formula, space group, system, functional, remark, result
Y₄Sb₃Bi, Pm3̄m, "Te_Bi defect, 1 out of 4", DFT-PBEsol, doubtful, substitution energy -1.28 eV
NiCu3Al6, P3m1, -, EAM (force field), -, bulk modulus B 88 GPa
ZnCo₃, P4/mmm, "neutral Vac_Co defect (next to 8 Co and 4 Zn), 32-atom host supercell", DFT (r2SCAN), -, N(E) within ~0.4 eV of E_F 0.608 states/eV per atom; DOS spin polarization near E_F -55.29 %; total spin magnetic moment of the cell 40.07 Bohr magnetons; maximum atom-resolved spin moment 1.959 Bohr magnetons
CaMnIrO4, P2/m, -, DFT (r2SCAN), -, total magnetic moment per atom 0.57 μB per atom
(110) Sc₅S₂ surface, C2/c, 11.0 Å thick layer, DFT (r2SCAN), -, mean nearest-neighbour distance 2.564 angstrom; slab thickness between the outermost nuclei 10.55 angstrom; shortest interatomic distance d_min 2.510 angstrom
BiKSe₂, R3m, -, hybrid DFT (HSE06), -, formation energy from the elements -0.83 eV per atom
LaK₃Br₆, R3̄, "Na_K defect (site 1 of 2), 1 out of 12", hybrid DFT (HSE06), -, calculated widest gap in the density of states around E_F 5.738 eV; calculated highest occupied to lowest unoccupied eigenvalue gap 5.738 eV
(100) CuRbO₂ surface, C2/c, 6.4 Å thick layer, MACE-MPA-0 (machine-learned potential), -, surface energy γ 0.26 J/m2
(001) Zn₂Pt₂Ti surface, C2/m, 13.3 Å thick layer, DFT (r2SCAN), -, vacuum work function 4.64 eV
WMgN₂, P6₃/mmc, -, evGW0@r²SCAN, -, calculated E_g 1.71 eV
(110) GaCuPdIr surface, F4̄3m, 10.6 Å thick layer, DFT-PBEsol, -, N(E) within ~0.2 eV of E_F 0.572 states/eV per atom
MnCaCs₂F₆, Fm3̄m, "neutral Vac_Cs defect, 30-atom host supercell", DFT-PBEsol, -, total spin magnetic moment of the cell 14 Bohr magnetons; maximum atom-resolved spin moment 4.259 Bohr magnetons
(001) Pb₈Te surface, I4/mmm, 7.5 Å thick layer, r²SCAN+SOC, doubtful, N(E) within ~0.2 eV of E_F 0.599 states/eV per atom
Ta8Sn, I4/mmm, "(110) surface, 6.9 Å film", HSE12s, doubtful: it includes the strain energy of another functional's geometry, surface energy γ 3.20 J/m2
PtNi2Cu3, P3m1, -, DFT-PBEsol, -, volume per atom 11.8 Å³/atom
Bi₄Mg₅Sr, P3̄m1, -, SCAN+rVV10, -, calculated highest occupied to lowest unoccupied eigenvalue gap 0.194 eV